Simulation summary

Q: What does r2SCAN+rVV10 give for Mn$_{5}$FeAl$_{2}$ (space group P$\bar{4}$m2)?
A: The largest atomic magnetic moment is 3.54 Bohr magnetons, the volume magnetization μ$_{0M}$ is 0.19 T, the absolute spin polarisation at the Fermi level is 4 % and the energy gain of the FM state over the most stable alternative spin configuration is -177 meV per magnetic atom.

Task: estimate the r2SCAN+rVV10 result for Ni3Te2 (space group P21/m) (remark: the magnetic order is undecided).
Answer: largest atomic magnetic moment 0.16 Bohr magnetons, volume magnetization μ$_{0M}$ 0.04 T and absolute spin polarisation at the Fermi level 23 %

Task: estimate the r2SCAN+U result for MnCr5O16 (space group P21/c) (remark: the magnetic order is undecided).
Answer: largest atomic magnetic moment 2.54 Bohr magnetons, volume magnetization μ$_{0M}$ 0.04 T and energy gain of the FM state over the most stable alternative spin configuration -5 meV per magnetic atom

Q: What does r²SCAN give for CuCrF$_{6}$ (space group R$\bar{3}$)?
A: The largest atomic magnetic moment is 2.04 Bohr magnetons, the volume magnetization μ$_{0M}$ is 0.13 T and the energy gain of the FM state over the most stable alternative spin configuration is -89 meV per magnetic atom.